Calculated properties

* monoclinic indium gallium zinc oxide (InGaZnO4) (space group P2/m), Li-vacancy pair (Li_Zn–Vac_In), ordered-cation cell, In site, coordination number 6 (O), d_avg = 2.19 Å, M = 1 μB (q = -1), M = 2 μB (q = -2), metastable at q = -1: HSE06 (remark: may be a broken-symmetry spin state; one charge is never the lowest (negative U); from an extrapolated curve; such barriers missed their lab check, and real ones can be far lower) ΔE_b for e⁻ capture (Marcus), initial charge state -1 0.32 eV, classical barrier for hole capture at charge state -2 (configuration-coordinate diagram) 0.00 eV, activation barrier for capture of a hole at charge -2, Marcus model 0.00 eV